Relaxed structures from a DFT study of Ta on Hf's site next to interstitial H in HfO2 (P21/c)

They can include metastable forms and reference structures, such as a clean host or a free molecule. Learned potentials proposed many of the starting structures, and made any amorphous part.

A periodic cell (HHf47O96Ta, charge -2, net moment 2 μB), relaxed in HSE06:
145
Lattice="-4.2489 10.3633 -5.2169 4.2489 10.3633 5.2169 11.0918 -5.1816 -5.2374" pbc="T T T"
Hf 7.75 5.409 -8.927
O 6.169 6.51 -7.956
O 6.648 3.842 -7.737
O 6.647 9.026 -7.713
O 8.475 0.866 -7.044
O 3.36 6.045 -7.026
O 8.473 6.041 -7.024
O 8.487 11.262 -7.03
Hf 5.084 10.156 -6.753
Hf 5.08 4.947 -6.738
Hf 7.295 2.382 -6.311
Hf 2.192 7.564 -6.321
Hf 7.309 7.561 -6.315
O 9.003 -1.72 -6.037
O 3.916 3.447 -6.017
O 9.031 3.445 -6.049
O -1.211 8.647 -6.025
O 3.916 8.641 -6.041
O 9.005 8.665 -5.997
O 10.854 -3.919 -5.351
O 10.863 1.259 -5.371
O 0.618 6.439 -5.352
O 5.738 6.445 -5.352
O 5.748 1.25 -5.342
O 10.848 6.444 -5.332
O 0.607 11.592 -5.349
O 5.754 11.62 -5.346
O 10.855 11.627 -5.346
O 6.229 3.925 -5.143
O 1.1 9.108 -5.119
O 6.214 9.112 -5.102
O 2.95 12.069 -4.476
O 8.068 1.716 -4.439
O 8.06 6.931 -4.434
O 2.9 6.963 -4.426
O -2.169 12.073 -4.401
O 8.053 12.087 -4.42
Hf 9.783 2.806 -4.162
Hf 4.634 13.166 -4.167
Hf 9.763 -2.387 -4.139
Hf -0.459 7.996 -4.138
Hf 4.643 7.997 -4.132
Hf 9.767 7.995 -4.138
Ta -0.436 13.194 -4.136
Hf 9.773 13.175 -4.149
Hf 4.649 2.812 -4.03
Hf 6.901 0.202 -3.728
Hf 12.015 0.198 -3.707
Hf 1.756 5.426 -3.719
Hf 6.884 5.405 -3.733
Hf 11.993 5.396 -3.714
Hf 1.734 10.626 -3.714
Hf 6.872 10.584 -3.7
Hf 11.984 10.582 -3.712
Hf 6.865 15.751 -3.703
O 3.539 4.467 -3.553
O 8.655 4.355 -3.472
O 8.599 -0.894 -3.42
O -1.64 9.48 -3.405
O 3.472 9.512 -3.424
O 8.59 9.503 -3.409
O 3.471 14.664 -3.432
O 8.584 14.666 -3.414
O 5.382 1.236 -2.767
O 10.429 1.335 -2.744
O 0.174 6.515 -2.738
O 5.328 6.532 -2.745
O 10.44 6.524 -2.732
O 0.178 11.655 -2.676
O 5.311 11.705 -2.738
O 10.417 11.697 -2.738
O 5.3 16.866 -2.742
O 6.009 3.908 -2.586
O 5.783 -1.362 -2.517
O 10.922 3.847 -2.511
O 0.679 3.852 -2.498
O 0.679 9.018 -2.507
O 5.781 9.039 -2.499
O 10.898 9.034 -2.506
O 0.721 14.234 -2.496
O 5.784 14.21 -2.503
H 4.18 2.891 -2.066
O 2.512 6.068 -1.856
O 2.508 0.895 -1.8
O 7.641 0.873 -1.837
O 7.653 6.084 -1.84
O 12.742 6.056 -1.829
O 7.609 11.232 -1.8
O 2.526 11.274 -1.837
O 2.503 16.425 -1.834
Hf 4.197 4.823 -1.59
Hf 9.326 4.958 -1.551
Hf 4.227 -0.218 -1.534
Hf -0.898 4.962 -1.52
Hf 9.328 10.147 -1.522
Hf -0.88 10.151 -1.522
Hf 4.219 10.157 -1.542
Hf -0.903 15.309 -1.529
Hf 4.204 15.326 -1.548
Hf 6.386 2.385 -1.138
Hf 11.556 2.379 -1.101
Hf 1.344 7.539 -1.109
Hf 6.419 7.526 -1.104
Hf 11.548 7.549 -1.101
Hf 1.313 12.738 -1.102
Hf 6.456 12.754 -1.082
Hf 1.329 17.908 -1.098
Hf 1.341 2.398 -1.04
O 8.175 3.448 -0.844
O 13.272 3.477 -0.81
O 8.144 8.647 -0.808
O 3.042 8.658 -0.813
O 3.039 13.832 -0.801
O 2.82 3.701 -0.588
O 4.862 6.411 -0.137
O 9.983 6.43 -0.128
O 4.882 11.622 -0.119
O 5.423 3.903 0.026
O 0.18 3.928 0.131
O 10.471 3.924 0.102
O 0.252 9.114 0.106
O 5.352 9.107 0.108
O 10.461 9.088 0.096
O 0.244 14.286 0.117
O 5.35 14.291 0.106
O 0.246 19.478 0.112
O 2.073 6.903 0.785
O 7.173 6.882 0.782
O 12.293 6.885 0.784
O 2.08 12.07 0.786
O 7.172 12.107 0.833
O 2.076 17.254 0.792
Hf 3.794 7.974 1.065
Hf 8.879 7.976 1.067
Hf 3.792 13.171 1.081
Hf 5.959 5.362 1.482
Hf 6.002 10.587 1.525
O 2.618 9.483 1.807
O 7.712 9.487 1.799
O 2.604 14.662 1.81
O 2.568 4.309 1.903
O 4.433 6.517 2.486
O 4.435 11.696 2.49
O 4.928 9.027 2.719
Hf 3.367 10.149 3.69

A periodic cell (HHf47O96Ta, charge -1, net moment 1 μB), relaxed in HSE06:
145
Lattice="-4.2489 10.3633 -5.2169 4.2489 10.3633 5.2169 11.0918 -5.1816 -5.2374" pbc="T T T"
Hf 7.775 5.501 -8.836
H 8.006 7.524 -8.077
O 6.031 6.476 -7.923
O 6.63 3.825 -7.723
O 6.593 9.111 -7.729
O 8.491 11.248 -7.05
O 8.469 0.838 -7.034
O 3.33 6.031 -7.015
O 8.378 5.802 -6.85
Hf 5.086 4.969 -6.74
Hf 5.075 10.139 -6.738
Ta 7.309 7.544 -6.419
Hf 7.31 2.369 -6.325
Hf 2.182 7.553 -6.303
O 9.085 3.346 -6.054
O 9.025 8.647 -6.067
O 9.026 -1.72 -6.019
O 3.899 3.452 -6.025
O -1.215 8.661 -6.007
O 3.884 8.651 -6.02
O 5.736 1.251 -5.35
O 10.856 11.625 -5.351
O 10.874 -3.885 -5.316
O 10.862 1.233 -5.337
O 0.614 6.438 -5.331
O 5.706 6.428 -5.326
O 10.852 6.431 -5.347
O 0.66 11.62 -5.349
O 5.739 11.629 -5.342
O 6.225 3.913 -5.119
O 1.094 9.108 -5.102
O 6.231 9.113 -5.129
O -2.015 11.933 -4.565
O 8.01 6.946 -4.484
O 8.035 1.722 -4.415
O 2.928 6.906 -4.417
O 2.942 12.088 -4.424
O 8.058 12.082 -4.437
Hf 4.675 7.982 -4.166
Hf 9.743 7.986 -4.179
Hf -0.449 13.166 -4.153
Hf 9.771 -2.373 -4.121
Hf 4.651 2.805 -4.149
Hf 9.764 2.791 -4.139
Hf -0.471 8 -4.118
Hf 4.653 13.175 -4.144
Hf 9.781 13.193 -4.139
Hf 6.866 0.214 -3.704
Hf 11.983 0.208 -3.707
Hf 1.756 5.401 -3.7
Hf 6.879 5.417 -3.746
Hf 11.99 5.399 -3.703
Hf 1.762 10.578 -3.699
Hf 6.877 10.58 -3.723
Hf 11.981 10.572 -3.712
Hf 6.874 15.762 -3.7
O 8.607 4.331 -3.459
O 8.557 -0.882 -3.418
O 3.473 4.307 -3.422
O -1.637 9.491 -3.38
O 3.48 9.493 -3.422
O 8.592 9.493 -3.432
O 3.47 14.676 -3.416
O 8.564 14.657 -3.415
O 5.298 1.336 -2.739
O 10.42 1.352 -2.729
O 0.186 6.511 -2.717
O 5.308 6.516 -2.733
O 10.42 6.522 -2.746
O 0.182 11.692 -2.718
O 5.307 11.696 -2.737
O 10.422 11.688 -2.743
O 5.292 16.881 -2.734
O 5.772 -1.333 -2.499
O 0.674 3.845 -2.502
O 5.79 3.852 -2.515
O 10.905 3.859 -2.502
O 0.688 9.018 -2.493
O 5.789 9.028 -2.513
O 10.897 9.025 -2.515
O 0.686 14.211 -2.5
O 5.772 14.208 -2.505
O 2.526 0.894 -1.878
O 7.628 6.072 -1.855
O 7.608 0.88 -1.822
O 2.506 6.057 -1.816
O 12.737 6.063 -1.817
O 2.505 11.24 -1.816
O 7.616 11.232 -1.828
O 2.501 16.434 -1.811
Hf 4.214 -0.211 -1.53
Hf -0.891 4.955 -1.517
Hf 4.228 4.97 -1.54
Hf 9.336 4.975 -1.548
Hf -0.902 10.114 -1.492
Hf 4.219 10.142 -1.542
Hf 9.333 10.146 -1.545
Hf -0.897 15.323 -1.53
Hf 4.213 15.332 -1.53
Hf 1.345 2.362 -1.093
Hf 6.447 2.38 -1.105
Hf 11.562 2.38 -1.097
Hf 1.327 7.55 -1.083
Hf 6.439 7.554 -1.105
Hf 11.555 7.562 -1.098
Hf 1.317 12.734 -1.09
Hf 6.441 12.735 -1.102
Hf 1.32 17.935 -1.072
O 3.047 3.48 -0.812
O 8.16 3.476 -0.821
O 13.278 3.477 -0.813
O 3.039 8.65 -0.802
O 8.151 8.648 -0.817
O 3.036 13.83 -0.803
O 4.873 6.438 -0.123
O 9.984 6.44 -0.135
O 4.869 11.617 -0.123
O 0.261 3.911 0.122
O 5.36 3.927 0.102
O 10.466 3.93 0.101
O 0.249 9.101 0.13
O 5.352 9.1 0.101
O 10.46 9.104 0.099
O 0.235 14.286 0.111
O 5.35 14.288 0.106
O 0.243 19.513 0.141
O 2.073 6.906 0.803
O 7.189 6.887 0.775
O 12.289 6.904 0.792
O 2.073 12.078 0.796
O 7.186 12.071 0.774
O 2.067 17.265 0.812
Hf 3.781 7.994 1.088
Hf 8.898 7.985 1.071
Hf 3.787 13.17 1.08
Hf 6.003 5.402 1.519
Hf 6.008 10.578 1.505
O 2.629 4.316 1.783
O 2.618 9.497 1.824
O 7.715 9.473 1.798
O 2.61 14.664 1.809
O 4.445 6.527 2.49
O 4.441 11.697 2.5
O 4.923 9.039 2.731
Hf 3.37 10.162 3.723

A periodic cell (HHf47O96Ta, charge +1, net moment 1 μB), relaxed in HSE06:
145
Lattice="-4.2489 10.3633 -5.2169 4.2489 10.3633 5.2169 11.0918 -5.1816 -5.2374" pbc="T T T"
Hf 7.669 5.31 -8.886
O 6.153 6.511 -7.952
O 6.654 3.852 -7.733
O 6.663 9.012 -7.735
O 8.485 11.228 -7.05
O 8.473 0.859 -7.035
O 8.446 6.032 -7.025
O 3.358 6.052 -7.031
Hf 5.089 10.142 -6.755
Hf 5.062 4.968 -6.741
Hf 7.304 2.37 -6.308
Hf 2.189 7.564 -6.314
Hf 7.289 7.551 -6.29
O 9.032 3.456 -6.064
O 9.045 -1.733 -6.044
O 3.899 3.463 -6.016
O -1.2 8.633 -6.034
O 3.912 8.64 -6.032
O 9.016 8.637 -6.035
O 10.848 6.436 -5.357
O 10.933 -3.936 -5.337
O 5.735 1.254 -5.336
O 10.854 1.251 -5.349
O 5.726 6.433 -5.33
O 0.618 6.454 -5.336
O 5.738 11.614 -5.346
O 10.847 11.608 -5.348
O 0.613 11.656 -5.329
O 6.217 3.922 -5.125
O 1.103 9.131 -5.118
O 6.215 9.103 -5.113
O 8.05 1.723 -4.433
O 2.929 6.906 -4.418
O 8.042 6.907 -4.414
O 2.939 12.086 -4.432
O 8.04 12.073 -4.44
Hf 9.767 2.812 -4.155
O -2.229 12.268 -4.237
Hf 9.741 13.147 -4.155
Ta -0.325 13.241 -4.16
Hf 9.751 -2.377 -4.149
Hf 4.65 2.803 -4.138
Hf -0.463 7.998 -4.144
Hf 4.643 7.993 -4.136
Hf 9.763 7.989 -4.149
Hf 4.655 13.171 -4.146
H -2.635 13.029 -3.78
Hf 6.874 0.213 -3.708
Hf 11.99 0.232 -3.714
Hf 1.76 5.407 -3.702
Hf 6.87 5.391 -3.703
Hf 11.988 5.395 -3.715
Hf 1.756 10.598 -3.702
Hf 6.865 10.575 -3.701
Hf 11.983 10.579 -3.715
Hf 6.869 15.756 -3.708
O -1.629 9.567 -3.466
O 8.598 -0.873 -3.433
O 3.464 4.299 -3.396
O 8.595 4.318 -3.437
O 3.468 9.5 -3.421
O 8.59 9.495 -3.423
O 3.485 14.685 -3.427
O 8.591 14.667 -3.418
O 5.308 1.332 -2.725
O 10.425 1.333 -2.744
O 0.195 6.525 -2.725
O 5.298 6.514 -2.723
O 10.427 6.518 -2.739
O 5.301 11.698 -2.73
O 10.42 11.704 -2.732
O 0.176 11.76 -2.74
O 5.306 16.882 -2.732
O 5.79 -1.332 -2.51
O 0.678 3.849 -2.5
O 5.788 3.846 -2.52
O 10.902 3.847 -2.519
O 0.652 9.046 -2.507
O 5.779 9.029 -2.502
O 10.904 9.032 -2.52
O 0.68 14.207 -2.532
O 5.79 14.209 -2.506
O 7.626 0.861 -1.826
O 2.494 6.035 -1.796
O 7.611 6.048 -1.811
O 12.74 6.055 -1.825
O 2.485 11.229 -1.812
O 7.615 11.24 -1.816
O 2.496 16.409 -1.806
O 2.485 0.874 -1.738
Hf 4.223 -0.209 -1.523
Hf -0.902 4.978 -1.527
Hf 4.231 4.981 -1.535
Hf 9.336 4.97 -1.541
Hf 9.332 10.15 -1.538
Hf -0.903 10.166 -1.529
Hf 4.213 10.151 -1.531
Hf -0.9 15.325 -1.522
Hf 4.224 15.334 -1.534
Hf 1.307 2.409 -1.141
Hf 6.461 2.374 -1.11
Hf 11.544 2.375 -1.108
Hf 1.323 7.566 -1.092
Hf 6.445 7.563 -1.093
Hf 11.554 7.556 -1.107
Hf 1.327 12.741 -1.088
Hf 6.434 12.737 -1.09
Hf 1.326 17.916 -1.086
O 8.182 3.449 -0.831
O 13.266 3.456 -0.826
O 3.045 8.64 -0.811
O 8.159 8.65 -0.809
O 3.045 13.823 -0.818
O 3.102 3.421 -0.746
O 4.876 6.444 -0.116
O 9.99 6.441 -0.126
O 4.868 11.622 -0.117
O 0.27 3.911 0.115
O 5.433 3.936 0.068
O 10.476 3.924 0.097
O 0.242 9.107 0.108
O 5.353 9.115 0.113
O 10.478 9.105 0.095
O 0.243 14.288 0.098
O 5.349 14.299 0.106
O 0.222 19.449 0.119
O 2.073 6.9 0.797
O 7.183 6.923 0.802
O 12.307 6.889 0.779
O 2.066 12.087 0.797
O 7.171 12.086 0.815
O 2.058 17.289 0.818
Hf 3.789 7.988 1.081
Hf 8.906 7.997 1.077
Hf 3.78 13.173 1.065
Hf 6.02 5.417 1.513
Hf 6.004 10.573 1.525
O 2.602 4.256 1.81
O 2.619 9.497 1.806
O 7.727 9.51 1.811
O 2.621 14.689 1.796
O 4.436 6.511 2.493
O 4.445 11.711 2.494
O 4.922 9.031 2.727
Hf 3.353 10.142 3.695

A periodic cell (HHf47O96Ta, charge +2), relaxed in HSE06:
145
Lattice="-4.2489 10.3633 -5.2169 4.2489 10.3633 5.2169 11.0918 -5.1816 -5.2374" pbc="T T T"
Hf 7.73 5.389 -8.933
O 6.177 6.519 -7.954
O 6.658 3.845 -7.728
O 6.663 9.032 -7.731
O 8.481 0.87 -7.046
O 3.376 6.064 -7.034
O 8.482 6.056 -7.043
O 8.5 11.219 -7.041
Hf 5.094 4.971 -6.753
Hf 5.085 10.149 -6.749
Hf 7.295 2.367 -6.314
Hf 2.191 7.551 -6.31
Hf 7.304 7.562 -6.319
O 9.03 -1.712 -6.032
O 3.901 3.469 -6.033
O 9.014 3.451 -6.031
O -1.212 8.631 -6.032
O 3.904 8.646 -6.022
O 9.031 8.646 -6.03
O 10.903 6.468 -5.395
O 10.86 -3.928 -5.35
O 5.729 1.258 -5.336
O 10.854 1.252 -5.341
O 0.62 6.425 -5.34
O 5.735 6.456 -5.338
O 0.68 11.601 -5.317
O 5.727 11.64 -5.334
O 10.85 11.589 -5.343
O 6.212 3.932 -5.118
O 1.085 9.085 -5.106
O 6.218 9.118 -5.118
O 8.038 1.716 -4.411
O 2.917 6.925 -4.405
O 8.064 6.89 -4.44
O -2.166 12.068 -4.423
O 8.037 12.091 -4.429
O 2.865 12.232 -4.261
Hf 4.642 2.811 -4.152
Hf 9.777 -2.364 -4.146
Hf 9.758 2.795 -4.142
Hf -0.489 7.957 -4.146
Hf 4.641 7.997 -4.146
Hf 9.759 7.992 -4.142
Hf -0.478 13.156 -4.144
Hf 4.814 13.216 -4.147
Hf 9.767 13.166 -4.144
H 2.496 13 -3.788
Hf 6.869 0.209 -3.694
Hf 11.996 0.208 -3.711
Hf 1.75 5.397 -3.701
Hf 6.872 5.406 -3.714
Hf 11.984 5.374 -3.705
Hf 1.676 10.479 -3.676
Hf 6.882 10.574 -3.703
Hf 11.985 10.566 -3.705
Hf 6.907 15.793 -3.706
O 8.592 -0.862 -3.407
O 3.471 4.322 -3.425
O 8.583 4.303 -3.42
O -1.624 9.494 -3.409
O 8.59 9.489 -3.424
O 3.466 9.575 -3.438
O 3.467 14.618 -3.414
O 8.605 14.682 -3.428
O 10.422 6.507 -2.759
O 5.305 1.345 -2.728
O 10.433 1.328 -2.731
O 0.191 6.523 -2.72
O 5.304 6.523 -2.734
O 0.212 11.711 -2.685
O 5.307 11.717 -2.73
O 10.415 11.694 -2.733
O 5.296 16.863 -2.729
O 5.783 -1.34 -2.5
O 0.677 3.846 -2.507
O 10.906 3.845 -2.518
O 5.781 3.854 -2.507
O 0.678 9.041 -2.497
O 5.76 9.039 -2.508
O 10.898 9.027 -2.517
O 5.81 14.224 -2.521
O 0.734 14.122 -2.442
O 2.501 0.866 -1.814
O 2.492 6.049 -1.807
O 7.614 6.053 -1.824
O 12.74 6.063 -1.841
O 7.608 11.225 -1.813
O 2.451 11.291 -1.761
O 2.507 16.404 -1.818
O 7.597 0.872 -1.747
Hf 4.212 -0.223 -1.535
Hf -0.892 4.969 -1.522
Hf 4.206 4.98 -1.534
Hf 9.329 4.972 -1.549
Hf -0.929 10.132 -1.517
Hf 4.231 10.156 -1.52
Hf 9.334 10.15 -1.528
Hf -0.882 15.315 -1.516
Hf 4.214 15.329 -1.543
Hf 1.327 2.374 -1.094
Hf 6.424 2.415 -1.149
Hf 11.582 2.368 -1.12
Hf 1.324 7.551 -1.075
Hf 6.442 7.56 -1.104
Hf 11.563 7.563 -1.107
Ta 1.323 12.709 -1.068
Hf 6.448 12.735 -1.092
Hf 1.316 17.914 -1.09
O 3.064 3.447 -0.811
O 8.174 3.45 -0.79
O 13.287 3.451 -0.833
O 8.158 8.641 -0.814
O 3.037 8.663 -0.82
O 2.953 13.786 -0.832
O 4.875 6.439 -0.121
O 9.997 6.447 -0.133
O 4.855 11.621 -0.125
O 0.26 3.922 0.113
O 5.372 3.911 0.131
O 10.516 3.951 0.086
O 0.224 9.116 0.11
O 5.352 9.11 0.095
O 10.472 9.114 0.103
O 0.284 14.235 0.098
O 5.298 14.281 0.082
O 0.246 19.457 0.112
O 2.074 6.906 0.801
O 7.192 6.89 0.786
O 12.31 6.919 0.782
O 2.034 12.108 0.754
O 7.168 12.091 0.792
O 2.06 17.251 0.792
Hf 3.791 7.987 1.077
Hf 8.909 7.987 1.07
Hf 3.788 13.164 1.09
Hf 6.024 5.421 1.509
Hf 6.01 10.573 1.517
O 2.659 4.315 1.806
O 2.618 9.505 1.791
O 7.728 9.493 1.794
O 2.616 14.667 1.799
O 4.453 6.492 2.488
O 4.437 11.7 2.486
O 4.917 9.019 2.71
Hf 3.36 10.148 3.693

A periodic cell (HHf47O96Ta, charge +2), relaxed in HSE06:
145
Lattice="-4.2489 10.3633 -5.2169 4.2489 10.3633 5.2169 11.0918 -5.1816 -5.2374" pbc="T T T"
Hf 7.664 5.298 -8.883
O 6.156 6.509 -7.953
O 6.651 3.852 -7.725
O 6.684 9.011 -7.744
O 8.5 11.215 -7.079
O 8.474 0.863 -7.034
O 8.456 6.043 -7.039
O 3.359 6.055 -7.037
Hf 5.096 10.135 -6.756
Hf 5.058 4.967 -6.736
Hf 7.294 2.365 -6.302
Hf 7.291 7.55 -6.292
Hf 2.192 7.566 -6.321
O 9.022 3.461 -6.052
O 9.052 -1.736 -6.045
O 3.896 3.466 -6.009
O -1.208 8.644 -6.031
O 3.912 8.644 -6.034
O 9.023 8.641 -6.047
O 10.856 6.43 -5.375
O 5.732 11.616 -5.353
O 10.949 -3.937 -5.335
O 10.856 1.244 -5.345
O 5.731 1.252 -5.331
O 5.728 6.434 -5.33
O 0.619 6.462 -5.339
O 10.845 11.603 -5.347
O 0.549 11.707 -5.301
O 6.211 3.918 -5.108
O 6.218 9.101 -5.121
O 1.099 9.153 -5.129
O 8.043 12.06 -4.455
O 8.05 1.717 -4.431
O 2.929 6.908 -4.425
O 8.048 6.897 -4.424
O 2.914 12.088 -4.435
O -2.177 12.231 -4.265
Hf 9.751 -2.384 -4.151
Hf 9.763 7.987 -4.154
Hf 9.733 13.145 -4.152
Hf 4.643 2.801 -4.131
Hf 9.761 2.811 -4.148
Hf -0.466 8 -4.148
Hf 4.646 7.988 -4.141
Hf 4.655 13.169 -4.145
Ta -0.291 13.253 -4.125
H -2.615 12.963 -3.8
Hf 6.876 0.208 -3.712
Hf 11.974 0.231 -3.731
Hf 1.754 5.413 -3.709
Hf 6.87 5.393 -3.699
Hf 11.988 5.388 -3.717
Hf 1.766 10.576 -3.7
Hf 6.864 10.572 -3.705
Hf 11.986 10.58 -3.711
Hf 6.87 15.754 -3.713
O -1.635 9.555 -3.453
O 8.604 -0.875 -3.43
O 3.455 4.295 -3.39
O 8.586 4.308 -3.426
O 3.466 9.5 -3.423
O 8.587 9.487 -3.428
O 3.484 14.683 -3.422
O 8.587 14.661 -3.415
O 10.434 1.324 -2.751
O 0.161 11.801 -2.789
O 5.313 1.33 -2.714
O 0.194 6.533 -2.726
O 5.295 6.514 -2.726
O 10.428 6.513 -2.748
O 5.292 11.695 -2.734
O 10.419 11.705 -2.731
O 5.308 16.882 -2.736
O 0.68 14.21 -2.554
O 5.79 -1.329 -2.514
O 10.898 3.842 -2.519
O 0.68 3.853 -2.502
O 5.776 3.851 -2.48
O 5.775 9.03 -2.506
O 10.905 9.03 -2.527
O 0.649 9.06 -2.507
O 5.788 14.206 -2.51
O 2.488 0.884 -1.755
O 7.628 0.866 -1.822
O 2.493 6.046 -1.81
O 7.614 6.056 -1.813
O 12.742 6.052 -1.832
O 2.462 11.219 -1.812
O 7.616 11.245 -1.828
O 2.504 16.419 -1.801
Hf 4.21 -0.206 -1.534
Hf -0.905 4.976 -1.53
Hf 4.209 4.994 -1.545
Hf 9.337 4.973 -1.541
Hf -0.921 10.148 -1.52
Hf 4.213 10.151 -1.529
Hf 9.332 10.15 -1.544
Hf -0.889 15.334 -1.507
Hf 4.237 15.335 -1.531
Hf 1.31 2.41 -1.148
Hf 6.473 2.362 -1.119
Hf 11.551 2.368 -1.114
Hf 1.32 7.569 -1.092
Hf 6.449 7.57 -1.1
Hf 11.559 7.555 -1.114
Hf 1.34 12.742 -1.07
Hf 6.436 12.735 -1.094
Hf 1.322 17.925 -1.079
O 8.152 3.467 -0.818
O 13.266 3.453 -0.828
O 3.042 8.638 -0.81
O 8.161 8.659 -0.808
O 3.043 13.828 -0.817
O 3.097 3.435 -0.714
O 4.896 6.429 -0.117
O 9.994 6.443 -0.131
O 4.865 11.622 -0.122
O 0.283 3.902 0.12
O 10.467 3.917 0.092
O 0.238 9.095 0.11
O 5.349 9.112 0.109
O 10.487 9.106 0.089
O 0.249 14.288 0.09
O 5.348 14.303 0.102
O 0.216 19.442 0.122
O 5.357 3.919 0.161
O 2.089 6.869 0.784
O 7.196 6.938 0.799
O 12.311 6.884 0.773
O 2.068 12.086 0.795
O 7.171 12.082 0.809
O 2.058 17.29 0.817
Hf 3.789 7.986 1.079
Hf 8.922 8.005 1.073
Hf 3.785 13.175 1.069
Hf 6.06 5.459 1.533
Hf 6.002 10.573 1.52
O 2.658 4.201 1.772
O 2.615 9.485 1.805
O 7.727 9.509 1.814
O 2.622 14.689 1.797
O 4.442 6.509 2.496
O 4.443 11.711 2.491
O 4.922 9.032 2.725
Hf 3.352 10.141 3.693

A periodic cell (HHf47O96Ta, charge +1, net moment 1 μB), relaxed in HSE06:
145
Lattice="-4.2489 10.3633 -5.2169 4.2489 10.3633 5.2169 11.0918 -5.1816 -5.2374" pbc="T T T"
Hf 7.735 5.392 -8.935
O 6.173 6.518 -7.959
O 6.656 3.841 -7.731
O 6.655 9.03 -7.732
O 8.481 0.873 -7.045
O 8.47 6.047 -7.039
O 3.375 6.06 -7.033
O 8.505 11.22 -7.047
Hf 5.095 4.97 -6.758
Hf 5.084 10.149 -6.749
Hf 7.302 2.371 -6.316
Hf 2.189 7.554 -6.31
Hf 7.304 7.562 -6.32
O 9.026 -1.712 -6.032
O 3.907 3.466 -6.04
O 9.017 3.455 -6.029
O -1.214 8.644 -6.027
O 3.908 8.638 -6.032
O 9.017 8.645 -6.03
O 10.858 -3.924 -5.353
O 10.87 6.445 -5.361
O 10.853 11.603 -5.354
O 5.734 1.259 -5.341
O 10.851 1.251 -5.343
O 0.62 6.425 -5.341
O 5.734 6.451 -5.342
O 0.688 11.604 -5.323
O 5.729 11.64 -5.336
O 6.215 3.933 -5.123
O 1.086 9.082 -5.105
O 6.215 9.118 -5.121
O 8.038 1.72 -4.409
O 2.919 6.92 -4.408
O 8.053 6.899 -4.435
O -2.165 12.067 -4.426
O 8.037 12.091 -4.431
O 2.868 12.238 -4.255
Hf 4.646 2.81 -4.159
Hf 9.768 7.987 -4.155
Hf 9.769 13.165 -4.151
Hf 9.777 -2.364 -4.149
Hf 9.764 2.799 -4.145
Hf -0.488 7.964 -4.144
Hf 4.644 7.995 -4.147
Hf -0.464 13.16 -4.136
Hf 4.813 13.222 -4.148
Hf 6.868 0.21 -3.696
Hf 11.997 0.207 -3.709
Hf 1.749 5.393 -3.705
Hf 6.874 5.408 -3.717
Hf 11.988 5.385 -3.716
Hf 1.679 10.49 -3.658
Hf 6.881 10.571 -3.702
Hf 11.982 10.57 -3.713
H 2.496 12.967 -3.726
Hf 6.905 15.795 -3.706
O 3.475 9.563 -3.457
O 8.591 -0.859 -3.412
O 3.475 4.318 -3.429
O 8.587 4.308 -3.424
O -1.635 9.485 -3.407
O 8.591 9.49 -3.426
O 3.48 14.635 -3.425
O 8.605 14.684 -3.433
O 5.308 1.348 -2.733
O 10.43 1.325 -2.732
O 0.189 6.517 -2.723
O 5.303 6.52 -2.736
O 10.419 6.509 -2.747
O 0.171 11.691 -2.709
O 5.308 11.721 -2.733
O 10.416 11.694 -2.739
O 5.308 16.878 -2.734
O 5.785 -1.331 -2.498
O 0.675 3.846 -2.509
O 10.903 3.839 -2.519
O 5.785 3.852 -2.518
O 0.67 9.028 -2.502
O 5.764 9.037 -2.512
O 10.898 9.027 -2.516
O 0.734 14.212 -2.52
O 5.813 14.227 -2.523
O 2.509 0.874 -1.818
O 2.491 6.04 -1.811
O 7.613 6.05 -1.824
O 12.735 6.057 -1.834
O 2.437 11.206 -1.773
O 7.611 11.228 -1.817
O 2.518 16.435 -1.837
O 7.596 0.869 -1.746
Hf 9.334 4.973 -1.552
Hf 4.216 -0.22 -1.531
Hf -0.894 4.966 -1.525
Hf 4.209 4.976 -1.539
Hf -0.917 10.149 -1.514
Hf 9.336 10.149 -1.535
Hf 4.207 10.159 -1.526
Hf -0.861 15.29 -1.526
Hf 4.208 15.33 -1.542
Hf 1.33 2.375 -1.094
Hf 6.425 2.42 -1.149
Hf 11.587 2.361 -1.124
Hf 1.323 7.546 -1.079
Hf 6.441 7.561 -1.102
Hf 11.56 7.561 -1.109
Ta 1.326 12.722 -1.06
Hf 6.446 12.736 -1.094
Hf 1.316 17.918 -1.098
O 8.179 3.446 -0.798
O 3.062 3.45 -0.811
O 13.286 3.453 -0.832
O 3.048 8.633 -0.829
O 8.158 8.645 -0.819
O 2.969 13.85 -0.814
O 4.876 6.433 -0.124
O 9.996 6.447 -0.132
O 4.861 11.623 -0.131
O 0.255 3.922 0.11
O 5.376 3.912 0.098
O 10.518 3.954 0.085
O 0.235 9.105 0.108
O 5.35 9.11 0.098
O 10.471 9.115 0.103
O 0.261 14.269 0.107
O 5.322 14.28 0.084
O 0.244 19.465 0.11
O 2.075 6.896 0.795
O 7.193 6.9 0.778
O 12.308 6.922 0.784
O 2.068 12.073 0.777
O 7.176 12.087 0.786
O 2.065 17.248 0.785
Hf 3.79 7.987 1.076
Hf 8.903 7.988 1.068
Hf 3.78 13.166 1.077
Hf 6.01 5.412 1.508
Hf 6.009 10.576 1.514
O 2.627 4.291 1.808
O 2.616 9.49 1.797
O 7.73 9.496 1.796
O 2.609 14.665 1.808
O 4.447 6.514 2.484
O 4.443 11.7 2.486
O 4.924 9.03 2.711
Hf 3.36 10.15 3.689
